r²SCAN predicts that Th2O2NF [No. 166] has a ΔE_f of -3.65 eV per atom. r²SCAN gives CaSiB5 [P4mm] a ΔE_f of -0.18 eV per atom. r2SCAN+rVV10 gives Al4ZrC4 [No. 164] a ΔE_f of -0.40 eV per atom. rev-vdW-DF2 gives LiB3N3I [P3] a ΔE_f of -1.28 eV per atom. GGA-PBEsol predicts that PtMgGe [No. 216] has a ΔE_f of -0.57 eV per atom. GGA-PBEsol gives TlBa2PbO6 [Fm-3m] a ΔE_f of -1.55 eV per atom. r²SCAN predicts that NiLuSi2P [No. 65] has a ΔE_f of -0.74 eV per atom. r2SCAN+rVV10 predicts that AgCaF3 [No. 148] has a ΔE_f of -2.93 eV per atom. r2SCAN+rVV10 gives cubic perovskite RbPbCl3 [Pm-3m] a ΔE_f of -1.73 eV per atom. r²SCAN gives MoNbCsO6 [No. 76] a ΔE_f of -2.52 eV per atom. r²SCAN predicts that GaLiKCsF6 [No. 166] has a ΔE_f of -3.06 eV per atom. r²SCAN gives Sn5Ni4Li [No. 187] a ΔE_f of -0.21 eV per atom.